At the AMSET without the carriers' screening of phonons (r²SCAN's bands fitted to HSE06's, with spin-orbit coupling) level, AgMg2InSe4 [Cm, monoclinic] shows a share of polar phonons in the pure crystal's scattering of electrons at 600 K of 96 %, a ratio of the best axis's peak power factor with electrons at 600 K by AMSET to the worst axis's at that doping of 1.6, a peak power factor with electrons at 600 K by AMSET along the best axis of 4.1 μW/(cm K²), a conductivity with 10¹⁹ electrons per cm³ at 600 K by AMSET of 102 S/cm and a mobility with 10¹⁹ electrons per cm³ at 600 K by AMSET of 64 cm²/(V s). At the AMSET without the carriers' screening of phonons (r²SCAN's bands fitted to HSE06's, with spin-orbit coupling) level, BaYCuS3 [Cmcm, orthorhombic] shows a share of polar phonons in the pure crystal's scattering of electrons at 600 K of 99 %, a ratio of the best axis's peak power factor with electrons at 600 K by AMSET to the worst axis's at that doping of 3.5, a peak power factor with electrons at 600 K by AMSET along the best axis of 6.3 μW/(cm K²), a conductivity with 10¹⁹ electrons per cm³ at 600 K by AMSET of 16 S/cm and a mobility with 10¹⁹ electrons per cm³ at 600 K by AMSET of 10 cm²/(V s). At the AMSET without the carriers' screening of phonons (r²SCAN's bands fitted to HSE06's, with spin-orbit coupling) level, spinel ZnIn2O4 [Fd-3m, cubic] shows a share of polar phonons in the pure crystal's scattering of electrons at 600 K of 99 %, a ratio of the best axis's peak power factor with electrons at 600 K by AMSET to the worst axis's at that doping of 1.0, a peak power factor with electrons at 600 K by AMSET along the best axis of 2.3 μW/(cm K²), a conductivity with 10¹⁹ electrons per cm³ at 600 K by AMSET of 59 S/cm and a mobility with 10¹⁹ electrons per cm³ at 600 K by AMSET of 37 cm²/(V s). According to AMSET without the carriers' screening of phonons (r²SCAN's bands fitted to HSE06's, with spin-orbit coupling), MgCdGe2P4 [I-4, tetragonal] has a share of polar phonons in the pure crystal's scattering of electrons at 600 K of 93 %, a ratio of the best axis's peak power factor with electrons at 600 K by AMSET to the worst axis's at that doping of 1.1, a peak power factor with electrons at 600 K by AMSET along the best axis of 53.0 μW/(cm K²), a conductivity with 10¹⁹ electrons per cm³ at 600 K by AMSET of 119 S/cm and a mobility with 10¹⁹ electrons per cm³ at 600 K by AMSET of 74 cm²/(V s). At the AMSET without the carriers' screening of phonons (r²SCAN's bands fitted to HSE06's, with spin-orbit coupling) level, Cd4Se3S [Pmn2_1, orthorhombic] shows a share of polar phonons in the pure crystal's scattering of electrons at 600 K of 96 %, a ratio of the best axis's peak power factor with electrons at 600 K by AMSET to the worst axis's at that doping of 1.1, a peak power factor with electrons at 600 K by AMSET along the best axis of 3.8 μW/(cm K²), a conductivity with 10¹⁹ electrons per cm³ at 600 K by AMSET of 157 S/cm and a mobility with 10¹⁹ electrons per cm³ at 600 K by AMSET of 98 cm²/(V s). According to AMSET without the carriers' screening of phonons (r²SCAN's bands fitted to HSE06's, with spin-orbit coupling), Y3GaS6 [Cmc2_1, orthorhombic] has a share of polar phonons in the pure crystal's scattering of electrons at 600 K of 98 %, a ratio of the best axis's peak power factor with electrons at 600 K by AMSET to the worst axis's at that doping of 2.6, a peak power factor with electrons at 600 K by AMSET along the best axis of 10.6 μW/(cm K²), a conductivity with 10¹⁹ electrons per cm³ at 600 K by AMSET of 9 S/cm and a mobility with 10¹⁹ electrons per cm³ at 600 K by AMSET of 5 cm²/(V s). At the AMSET without the carriers' screening of phonons (r²SCAN's bands fitted to HSE06's, with spin-orbit coupling) level, orthorhombic InS shows a share of polar phonons in the pure crystal's scattering of electrons at 600 K of 94 %, a ratio of the best axis's peak power factor with electrons at 600 K by AMSET to the worst axis's at that doping of 1.9, a peak power factor with electrons at 600 K by AMSET along the best axis of 10.0 μW/(cm K²), a conductivity with 10¹⁹ electrons per cm³ at 600 K by AMSET of 57 S/cm and a mobility with 10¹⁹ electrons per cm³ at 600 K by AMSET of 36 cm²/(V s). According to AMSET without the carriers' screening of phonons (r²SCAN's bands fitted to HSE06's, with spin-orbit coupling), CuGaTeS [Cc, monoclinic] (temperature: 600, bands: hse06, carriers: electrons, doping: 19) has a share of polar phonons in the pure crystal's scattering of electrons at 600 K of 89 %, a rate at which polar phonons scatter electrons in the pure crystal at 600 K of 27.0 per ps and a Seebeck coefficient with 10¹⁹ electrons per cm³ at 600 K by AMSET of -173 μV/K. According to AMSET without the carriers' screening of phonons (r²SCAN's bands fitted to HSE06's, with spin-orbit coupling), PSe2 [P2_1, monoclinic] has a share of polar phonons in the pure crystal's scattering of electrons at 600 K of 88 %, a ratio of the best axis's peak power factor with electrons at 600 K by AMSET to the worst axis's at that doping of 19.1, a peak power factor with electrons at 600 K by AMSET along the best axis of 49.6 μW/(cm K²), a conductivity with 10¹⁹ electrons per cm³ at 600 K by AMSET of 27 S/cm and a mobility with 10¹⁹ electrons per cm³ at 600 K by AMSET of 17 cm²/(V s). At the AMSET without the carriers' screening of phonons (r²SCAN's bands fitted to HSE06's, with spin-orbit coupling) level, chalcopyrite AgAlTe2 (temperature: 600, bands: hse06, carriers: electrons, doping: 19) shows a share of polar phonons in the pure crystal's scattering of electrons at 600 K of 90 %, a rate at which polar phonons scatter electrons in the pure crystal at 600 K of 37.1 per ps, a conductivity with 10¹⁹ electrons per cm³ at 600 K by AMSET of 244 S/cm and a Seebeck coefficient with 10¹⁹ electrons per cm³ at 600 K by AMSET of -158 μV/K. According to AMSET without the carriers' screening of phonons (r²SCAN's bands fitted to HSE06's, with spin-orbit coupling), CaBi2Se4 [R-3m, rhombohedral] has a share of polar phonons in the pure crystal's scattering of electrons at 600 K of 98 %, a ratio of the best axis's peak power factor with electrons at 600 K by AMSET to the worst axis's at that doping of 9.3, a peak power factor with electrons at 600 K by AMSET along the best axis of 3.4 μW/(cm K²), a conductivity with 10¹⁹ electrons per cm³ at 600 K by AMSET of 79 S/cm and a mobility with 10¹⁹ electrons per cm³ at 600 K by AMSET of 49 cm²/(V s). At the AMSET without the carriers' screening of phonons (r²SCAN's bands fitted to HSE06's, with spin-orbit coupling) level, SrPdTeO6 [P312, trigonal] shows a share of polar phonons in the pure crystal's scattering of electrons at 600 K of 94 %, a ratio of the best axis's peak power factor with electrons at 600 K by AMSET to the worst axis's at that doping of 4.5, a peak power factor with electrons at 600 K by AMSET along the best axis of 3.4 μW/(cm K²), a conductivity with 10¹⁹ electrons per cm³ at 600 K by AMSET of 1 S/cm and a mobility with 10¹⁹ electrons per cm³ at 600 K by AMSET of 1 cm²/(V s).